crystal & system & method & remark & adsorption energy (negative if bound) [eV] \\
\hline
BuOH adsorbed on amorphous SiO2 with 4.1 OH per nm² & molecular adsorbate, areal density 0.69 nm⁻² & ωB97M-V//r2SCAN+rVV10 & the same calculation in r2SCAN+rVV10 missed its lab check; one small patch, and a learned potential made the glass; the surface is metastable, as it has a lower form & -1.17 \\